Measurements on ZnS (phase not stated) find a thermal conductivity of 27 W/(m K) (polycrystal, CVD, multispectral grade). At the Boltzmann equation in r2SCAN level, 10H-zinc(II) sulfide in P6_3mc shows an average lattice thermal conductivity at 300 K from the Boltzmann transport equation with r2SCAN of 27.17 W m-1 K-1.
At the r2SCAN level, Cs2LiAlF6 in P-3m1 shows a magnetic moment of 0.0 Bohr magnetons per atom.